DFT results

Compound; System; Method; Remark; Stable charge with the Fermi level at the VBM of InP [e]; Stable charge with the Fermi level at the CBM of InP [e]
a P vacancy near the interface of Al2O3 on In-terminated InP(001); 2.0 Å into the InP from interface 1, the upper cation-terminated (001) face of InP against Al2O3; TASK; "one site in one model; shallow levels aren't counted; includes a wider rearrangement of the stack"; 1; -1